Calculated properties

Q: What does HSE06 on r²SCAN geometries give for an O atom (bonded to 3 Ga; 2.89 Å from the defect) (the higher in coupling of 2 such) at an O vacancy (charge 0; the missing O was bonded to 4 Ga; nearest metals Ga at 1.4 Å, Ga at 2.0 Å, Ga at 2.1 Å, Ga at 2.2 Å and Ga at 3.4 Å) in Ga2O3 (amorphous) (remark: such values missed their lab check; a learned potential made the glass)?
A: The ¹⁷O quadrupole coupling constant (C_Q) is 5.89 MHz.